Calculated properties

SiH4* + I* → SiH3* + HI* at the Si-terminated (10-12) facet of TaSi2 with 6.5 I per nm² already preadsorbed, surface cell area 1.53 nm²; r2SCAN+rVV10//rev-vdW-DF2 (remark: the same calculation in rev-vdW-DF2 missed its lab check on clean surfaces' barriers; the surface itself rearranges; an adsorbed state may be short-lived; the layer rearranges into a higher form than its reference, and a lower one may exist; the barrier may be far too high, as the path may not begin at the reactant's lowest pose; the search may have missed a lower arrangement of the layer); Ea,rev (from separately adsorbed products): 0.73 eV
elementary step CoH(PF3)4* → Co(PF3)4* + H* on the Si-terminated (111) surface of CoSi2 at a preadsorbed Si coverage of 6.1 nm⁻², surface cell area 1.49 nm²; optB88-vdW//rev-vdW-DF2 (remark: the same calculation in rev-vdW-DF2 missed its lab check on clean surfaces' barriers; the surface itself rearranges; the barrier may be too low, as DFT didn't follow the whole path); Ea,rev (from separately adsorbed products): 1.40 eV
the reaction SiH2I2* → SiH2I* + I* on Si-terminated tetragonal WSi2(112) precovered with 6.4 Br per nm², 1.24 nm² cell; RPBE//rev-vdW-DF2 (remark: the surface itself rearranges; the layer rearranges into a higher form than its reference, and a lower one may exist; the layer has a lower arrangement that the search missed); Ea,rev (from separately adsorbed products): 1.23 eV
SiH3Cl(ads) → SiH2Cl(ads) + H(ads) on Me-amd-precovered (1.9 nm⁻²) Ni/Si-terminated NiSi(111), 1.54 nm² cell, Me-amd: N,N'-dimethylacetamidinate; optB88-vdW//rev-vdW-DF2 (remark: the same calculation in rev-vdW-DF2 missed its lab check on clean surfaces' barriers; the layer rearranges into a higher form than its reference, and a lower one may exist; the search may have missed a lower arrangement of the layer; the barrier may be too low, as DFT didn't follow the whole path; getting through the layer probably has a higher barrier); Ea,rev (from separately adsorbed products): 1.28 eV; ETS − E(gas-phase reactant): -0.34 eV
reaction CH* → C* + H* on Co/Si-terminated CoSi(100) precovered with 15.4 Si per nm², surface cell area 1.17 nm²; r2SCAN+rVV10//rev-vdW-DF2 (remark: the same calculation in rev-vdW-DF2 missed its lab check on clean surfaces' barriers; the surface itself rearranges; the layer rearranges into a higher form than its reference, and a lower one may exist; the slab's lower magnetic state isn't used); Ea,rev (from separately adsorbed products): 1.50 eV
SiH2Cl2* dissociation to SiH2Cl* + Cl* on the (100) face of Ni-terminated δ-Ni2Si, axes chosen so that b < a < c, carrying 13.4 Si per nm², surface cell area 1.05 nm²; RPBE//rev-vdW-DF2 (remark: the surface itself rearranges); Ea,rev (from separately adsorbed products): 1.76 eV; ETS − E(gas-phase reactant): 0.69 eV
*H2O2 → *OOH + *H on PF3*-precovered Rh(111), 3.0 PF3* nm⁻², surface cell area 1.01 nm²; r2SCAN+rVV10//rev-vdW-DF2 (remark: the same calculation in rev-vdW-DF2 missed its lab check on clean surfaces' barriers; an adsorbed state may be short-lived; only an estimate, as no saddle converged; the slab's lower magnetic state isn't used; further bonds break past the saddle); Ea,rev (from separately adsorbed products): 0.70 eV